First-principles data

Crystal; Case; Theory; Remark; Fermi contact hyperfine parameter a of ¹¹⁵In [MHz]; Axial hyperfine parameter b for indium-115 (with A∥ = a + 2b) [MHz]
cubic indium oxide; nearest-neighbor Ti_In–N_O pair, charge +1, spin 1/2, on the In site with 6 O at a mean 2.19 Å, about C1 symmetry, nucleus: In with 5 O at 2.18 to 2.21 Å and 1 N at 2.28 Å, 2.28 Å from the atom with the most spin; r²SCAN on HSE06 geometries; "this charge is never the stable one; the isotropic part lacks core polarization"; -126; 1.72